Calculated properties

transition-state theory on HSE06-D3(BJ)//r²SCAN+rVV10 predicts that the reaction [C2H3O2]* + Ru(EtCp)(NC4H4) → EtCp* + [C2H3O2]Ru(NC4H4) (Ru(EtCp)(NC4H4) = (ethylcyclopentadienyl)(pyrrolyl)ruthenium) at a full inhibitor layer of acetic acid (bound by AcOH + OH* → C2H3O2* + H2O; 3.4 per nm²) on a-SiO2 slab with 4.1 surface OH per nm² (1.45 nm² surface unit cell, gas-phase pressure of 10 Pa) (remark: not checked against measurements; a higher saddle may lie on the way; from a constrained structure, not a true saddle; one patch of a glass that a learned potential made; the by-product is still bonded; the slab has a lower form; with estimated vibrations) has a log₁₀ of the net reaction rate per surface site (s⁻¹) at 150 °C, side reactions ignored of -28.8, a log₁₀ of the net reaction rate per surface site (s⁻¹) at 250 °C, side reactions ignored of -23.4 and a log₁₀ of the net reaction rate per surface site (s⁻¹) at 350 °C, side reactions ignored of -19.9.